DFT results

Crystal; Space group; Case; Theory; Remark; Result
Mn3Pt12Sn; P4/mmm; neutral Pt vacancy (site 3 of 5), 32-atom cell, from the pure elements; PET-OMat-S (machine-learned potential); -; formation energy E_f 1.68 eV
Rb2CdPb; Cmcm; Bi substituting for Pb, 1 in 8; r2SCAN; -; "lattice parameter a 11.47 Å; length of lattice vector b 8.977 Å; cell length c 6.667 Å; average nearest-neighbor distance at the 2-coordinate dopant site 2.917 Å; ΔV_atom/V_atom -0.441 %"
Y2Hf4C3N3; P2/m; -; SevenNet-l3i5 (machine-learned potential); -; cell volume per atom 13.2 Å^3/atom
hexagonal La2Ni2GeSi; P-6m2; point defect V(Ni)^0 (next to 3 Ge), relative to the pure elements, supercell of 24 atoms; r2SCAN; -; formation energy E_f 0.84 eV
Hf2Ta2S5Se3; P3m1; neutral Se vacancy (site 1 of 3), 36-atom cell, from the pure elements; optB88-vdW; doubtful: it includes the strain energy of another functional's geometry; formation energy E_f 3.43 eV
Ta2MoVS8; Pmm2; -; PBEsol+DMFT; -; "maximum long-time d-shell magnetic moment in the paramagnetic phase 0.868 μ_B; maximum equal-time d-shell moment 1.942 μ_B"
trigonal Nb2CSSe; P3m1; -; r2SCAN+D3(BJ); -; "lattice parameter a 3.293 Å; cell length c 8.794 Å"
Ti2FePtSb2; I-42d; (110) surface, 8.5 Å film; r2SCAN; -; CBM depth below vacuum 4.11 eV